Computed values

- FeIBr [Cm]: r2SCAN+U calculated bandgap energy 1.90 eV